Q: What does r²SCAN give for niobium germanium carbide MAX phase?
A: The shear modulus μ is 108 GPa and the E is 276 GPa.

Task: estimate the r²SCAN result for alpha-titanium silicon carbide.
Answer: shear modulus μ 149 GPa and E 356 GPa
In the lab, it shows a shear modulus of 139 GPa and a Young's modulus of 325 GPa (polycrystal, fully dense, ultrasound).